Simulation summary

Pt<sub>8</sub>Al (I4/mmm), uniaxial strain ∥ [001]: -3%, transverse dimensions constant; LDA; mean density of states in a window of roughly ±0.2 eV centred on E<sub>F</sub> 0.846 states/eV per atom; E<sub>strain</sub> 15.77 meV per atom; uniaxial stress (tension positive) -11.89 GPa
Mo2InGaO8 (Imm2), +4.5% shear strain between [001] and [010]; r2SCAN; mean nearest-neighbour (NN) spacing 1.958 angstrom; smallest first-neighbour distance of molybdenum 1.858 angstrom; first-shell Mo bond distance (max.) 2.048 angstrom
TaPCl (Cm); r²SCAN+D3(BJ); smallest first-neighbour distance of tantalum 2.411 angstrom; first-shell Ta bond distance (max.) 2.669 angstrom
Fe<sub>4</sub>B<sub>3</sub> (C2/c); PBEsol; calculated band-gap energy 0.00 eV
cinnabar-type mercury telluride; r²SCAN+D3(BJ) (remark: doubtful); effective mass of electrons 0.39 m₀ [measured: HgTe (zincblende): electron mass = 0.03 m_e (density-of-states)]
1T-hafnium ditelluride (P-3m1), -0.8% uniaxial deformation along [11-20]; r²SCAN+D3(BJ); unit cell dimension a 3.963 angstrom; cell parameter along the c axis 6.769 angstrom; density 7.858 g/cm³; mean nearest-neighbour (NN) spacing 2.873 angstrom; smallest first-neighbour distance of tellurium 2.873 angstrom; first-shell Te bond distance (max.) 2.879 angstrom [measured: unstrained HfTe2 (octahedral, P-3m1): a = 3.949, c = 6.651 Å (metal-rich sample)]
MgMn2Hg2Te5 (Cm), spins ferromagnetic; AM05 (remark: doubtful: it includes the strain energy of another functional's geometry); ΔH<sub>f</sub> -0.15 eV per atom
Sr<sub>2</sub>Cu<sub>2</sub>O<sub>5</sub> (Pbam), uniaxial strain ∥ [001]: -3%, transverse dimensions constant; PBEsol+DMFT; largest screened d-shell local moment in the paramagnetic phase 0.010 μB; maximum equal-time d-shell moment 0.864 μB; mass enhancement m*/m 1.151
Ni<sub>3</sub>AgSn<sub>2</sub>Sb (Cm), -3% equibiaxial strain in (100); MACE-MPA-0 (machine-learned potential); volume per atom 17.5 Å³/atom
Mn2Rh3Sb (P-3m1), -1.5% biaxial strain in the (0001) plane; PBEsol; volume per atom 14.3 Å³/atom
Si<sub>2</sub>H<sub>8</sub>N<sub>2</sub> (P2<sub>1</sub>/c), under 2 GPa pressure; HSE06+D3; calculated band-gap energy 4.03 eV
Al<sub>5</sub>PAs<sub>3</sub>Sb (Imm2), constrained to the Ga<sub>5</sub>PAs<sub>3</sub>Sb lattice; HSE12s+SOC; calculated band-gap energy 1.49 eV